Simulation summary

crystal; space group; system; theory; remark; result
4-layer-thick WS₂ nanosheet with an AbA BcB CaC AcA stacking pattern; -; stacking notation starts at the bottom, capitals mark anions; rev-vdW-DF2 with spin-orbit coupling; not checked against measurements; "Ev(Γ) vs. top-surface vacuum level -5.409 eV; contribution of layer 1 from the bottom to the valence band maximum 6 %; contribution of layer 2 from the bottom to the valence band maximum 33 %; contribution of layer 3 from the bottom to the valence band maximum 48 %; contribution of layer 4 from the bottom to the valence band maximum 14 %; vacuum-aligned CBM at fractional position 0.53 along Γ→K (top-side vacuum reference) -4.419 eV"
Ni₃Si; Pm3̄m; substitutional Cl on the Si site; RPBE; not checked against measurements; "formation energy relative to the most stable Cl site in the extreme Ni-rich limit, where a native defect has zero formation energy 0.00 eV; formation energy relative to the most stable Cl site in the extreme Si-rich limit, where a native defect has zero formation energy 0.46 eV; formation energy relative to the most stable Cl site, at the midpoint of the chemical potential range 0.00 eV"
isolated system of two neutral lithium atoms; -; lowest potential curve found, separated-atom asymptote set to zero; scalar-relativistic PBE0; not checked against measurements; "interaction energy ΔE_int at 2 Å -0.163 eV; interaction energy ΔE_int at 2.2 Å -0.529 eV"
Zr; P6₃/mmc; In replacing Zr at the I2 fault, (0001) plane,; RPBE on r2SCAN geometries; not checked against measurements; segregation energy at the site closest to the fault plane (negative = bound) -0.224 eV
BuNH2 adsorbed on bare W(110); -; coverage 0.88 per nm², intact; vdW-DF2; the same calculation in r2SCAN+rVV10 missed its lab check; adsorption energy (negative if bound) -1.19 eV
OH at the Se site of a free-standing CdI2-type (1T) PtSe₂ monolayer; -; -; dielectric-dependent range-separated hybrid r2SCAN; such values missed their lab check; "trap level Et − Ev (+/0) 1.22 eV; trap depth Ec − Et (+/0) 1.26 eV; vacuum-aligned ε(+1/0) -5.22 eV; trap level Et − Ev (0/−) 1.90 eV; trap depth Ec − Et (0/−) 0.57 eV; vacuum-aligned ε(0/-1) -4.54 eV"
amorphous InGaZnO4 of low density (5.24 g/cm³); -; "Ga atom (with a share of the trapped electrons; neighbours O at 1.86, 1.89 and 1.97 Å; nearest metal Zn at 2.49 Å; 1.37 Å from the defect) at an O vacancy (charge 0; the missing O was bonded to 1 In, 1 Ga and 1 Zn; nearest metals Ga at 1.4 Å, Zn at 1.8 Å, In at 2.2 Å, Zn at 3.0 Å and In at 3.5 Å)"; LAK on r2SCAN geometries; "such values missed their lab check; a learned potential made the glass"; "gallium-71 quadrupolar coupling C_Q -21.1 MHz; asymmetry ηQ of the quadrupole coupling tensor 0.61"
4H-SiC; P63mc; Sb migration by the vacancy mechanism, path: the lowest for long-range travel within one plane, on Si's site, paired with a vacancy of Si, charge +1; HSE06; "a rival form or path lies close; the supercell may bias an open shell's anisotropy; not checked against measurements"; "strain derivative of the migration barrier for biaxial strain in the (001) plane (tensile positive) -344 meV/%; (∂Em/∂ε)_min over orientations, uniaxial stress along [100], tension positive -200 meV/%; (∂Em/∂ε)_max over orientations, uniaxial stress along [100], tension positive -28 meV/%"
two-atom system of uncharged Si and Fe in free space; -; lowest-energy state found, zero impact parameter, as a function of c.m. collision energy; scalar-relativistic PBE0; not checked against measurements; "closest-approach distance at 1000 eV 0.4497 Å; closest-approach distance at 3000 eV 0.2973 Å"
dissociation of SiF₃Br into SiF₃ and Br in the gas phase; -; -; r2SCAN-D4//ωB97X-D3(BJ); not checked against measurements; bond dissociation energy (BDE) at 0 K 4.18 eV
the gas-phase dissociation Si(allyl)H3 → Si(allyl)H2 + H; -; -; ωB97M-V//ωB97X-D3(BJ); not checked against measurements; bond dissociation energy (BDE) at 0 K 3.92 eV
gas-phase reaction Ru(dmpd)2 + NH3 → Ru(dmpd)(NH2) + Hdmpd; -; dmpd: 2,4-dimethylpentadienyl; CCSD(T)//PBE0-D3(BJ); "not checked against measurements; the saddle lies below the separated products; the barrier from the reactants' complex may be much higher"; enthalpy of activation at 298 K (one step, relative to separated reactants) 81.4 kJ mol⁻¹
monoclinic HfO₂; -; substitutional Ba on the Hf site; DD-RSH-CAM; -; PL FWHM (300 K, electron capture, initial charge -1) 0.85 eV
Hf(OMe)4 adsorbed on Si(100)-(2×1), with one OH and one H on each dimer, and every OH on the same side of the row; -; undissociated, 0.85 molecules/nm²; HSE06-D3//r2SCAN+rVV10; "not checked against measurements; counts from the monomer, though the vapour can be largely dimers"; adsorption energy (negative if bound) -1.26 eV
sphalerite ZnSe; -; substitutional P on the Zn site; r2SCAN; -; "Bader charge on P for defect charge state q = +3 0.54 e; Bader charge on P for defect charge state q = +2 0.48 e; Bader charge on P for defect charge state q = +1 0.47 e; Bader charge on P for defect charge state q = 0 0.28 e; Bader charge on P for defect charge state q = -1 0.04 e"
kingstonite (Rh₃S₄); -; structure optimized with r2SCAN, axes chosen so that b > a > c; LAK + Boltzmann transport with a constant mean free path; not checked against measurements; "Δρ⊥/ρ0 (orbital, averaged over three axes, Bλ = 100 T·nm) 0.80 %; Δρ⊥/ρ0 (orbital, averaged over three axes, Bλ = 1000 T·nm) 28 %; orbital Δρ∥/ρ0 averaged over three axes at Bℓ = 100 T·nm 0.44 %; orbital Δρ∥/ρ0 averaged over three axes at Bℓ = 1000 T·nm 19 %"